PBEsol predicts that CSi3O8 [Cmmm, No. 65] has a lowest optical phonon frequency at Γ (imaginary shown as negative) of -652.9 1/cm, a mean electronic dielectric constant ε∞ of 4.259 and a n∞ (orientational average) of 2.064.